DFT results

1. Zr3RuPd2Al3 [P-62m]: DFT-HSE06 (remark: doubtful: it includes the strain energy of another functional's geometry) formation enthalpy -0.83 eV atom⁻¹
2. In6N3PAs2 [P31m, No. 157]: DFT-HSE06 formation enthalpy 0.11 eV atom⁻¹
3. SnSi2Ge2 [Cm]: DFT-r2SCAN formation enthalpy 0.07 eV atom⁻¹
4. BAl3N3P [Amm2, No. 38]: RPA@r2SCAN (remark: doubtful: it includes the strain energy of another functional's geometry) formation enthalpy -1.06 eV atom⁻¹
5. V3Zn [Cmmm]: DFT (LDA) formation enthalpy -0.03 eV atom⁻¹
6. YScAg4 [C2/m, No. 12]: DFT-HSE06 formation enthalpy -0.32 eV atom⁻¹
7. Sn5SSe3Te [R3m, No. 160]: DFT (LDA) formation enthalpy -0.37 eV atom⁻¹
8. BaCaZnBi2 [Cmc21, No. 36]: LAK (remark: doubtful: it includes the strain energy of another functional's geometry) formation enthalpy -0.73 eV atom⁻¹